DFT results

[DFT (r2SCAN)] alpha-GeTe (space group R3m): calculated band gap = 0.58 eV [experiment: optical gap 0.8 eV (crystalline, approximate absorption edge, probably Burstein-shifted above the true gap)]
[PBEsol] HfO2: polar orthorhombic HfO2 with 1 C and 3 Si added, and 3 Hf removed, structure 45bc2e: energy from the start = 0.73 eV
[DFT (PBE)] anti-Ruddlesden-Popper Ba₄Bi₂O: density = 6.14 g/cm³, energy above competing phases = 7 meV/atom, cohesive energy = 3.71 eV/atom
[DFT (r2SCAN)] hexagonal Na₂ThAs₂ (space group P6₃/mmc): volume = 26.4 Å³ per atom